Simulation summary

Compound	Symmetry	Method	Result
Ga4S3SeTe2	#8	DFT-PBEsol	direction-averaged hole mass mh (harmonic mean) 0.507 m₀; highest Γ-point phonon frequency of the simulation cell 363.4 cm⁻¹; mixing enthalpy with respect to I41md Ga2Se2Te and I41md Ga2S2Te 0.220 meV per atom
CdMgTe5Zn3	#160	DFT-r2SCAN	direction-averaged hole mass mh (harmonic mean) 0.306 m₀
InLuS2	#194	mBEEF	direction-averaged hole mass mh (harmonic mean) 0.327 m₀
CsCa4P2As	P4/mmm	DFT-r2SCAN	direction-averaged hole mass mh (harmonic mean) 0.587 m₀